With HSE06 (on a learned potential's structures, which DFT didn't relax again where its forces were small, with any size correction from that potential's own relaxations, and in HSE06's lattice), we obtain for TbTaO4 (P2/c) a copper interstitial migration energy along the most favorable pathway (HSE06) of 0.617 eV.

With a search for hops corrected in HSE06 (with a learned potential, which alone relaxed some or all structures), we obtain for Zn2TaN3 (P63mc) (ion: Cu, by: interstitial, directions: 1) a copper interstitial migration energy along the most favorable pathway (HSE06) of 0.918 eV.

With a search for hops corrected in HSE06 (with a learned potential, which alone relaxed some or all structures), we obtain for ZnBeO2 (Pna21) (ion: Cu, by: interstitial, directions: 1) a copper interstitial migration energy along the most favorable pathway (HSE06) of 0.371 eV.

Calculations on Ba3Hf2O7 (I4/mmm) (ion: Cu, by: interstitial, directions: 1) with HSE06 (on a learned potential's structures, which DFT didn't relax again where its forces were small, with any size correction from that potential's own relaxations, and in HSE06's lattice) yield a copper interstitial migration energy along the most favorable pathway (HSE06) of 0.467 eV.

With a search for hops corrected in HSE06 (with a learned potential, which alone relaxed some or all structures), we obtain for YSc3O6 (Ia-3) (ion: Cu, by: interstitial, directions: 1) a copper interstitial migration energy along the most favorable pathway (HSE06) of 0.913 eV.

Calculations on Ce3GeO8 (I-42m) (ion: Cu, by: interstitial, directions: 1) with a search for hops corrected in HSE06 (with a learned potential, which alone relaxed some or all structures) (remark: here with no correction for the supercell's size) yield a copper interstitial migration energy along the most favorable pathway (HSE06) of 0.651 eV.

With HSE06 (on a learned potential's structures, which DFT didn't relax again where its forces were small, with any size correction from that potential's own relaxations, and in HSE06's lattice), we obtain for thorium silicate (ThSiO4) (I41/amd) a copper interstitial migration energy along the most favorable pathway (HSE06) of 0.1 eV.

With a search for hops corrected in HSE06 (with a learned potential, which alone relaxed some or all structures), we obtain for SrV2O5 (Pmmn) a copper interstitial migration energy along the most favorable pathway (HSE06) of 0.081 eV.